Calculated properties

TiPtSi (space group P2_1/m) by r2SCAN -> intraband plasma frequency 1.66 eV, vF,rms 2.02 ×10⁵ m/s, resistivity–mean free path product (ρλ) 39.8 ×10⁻¹⁶ Ω m², minimum plasma energy ħω_p 1.12 eV, Drude plasma energy (maximum over directions) 2.30 eV, ρλ product along the best axis 23.2 ×10⁻¹⁶ Ω m²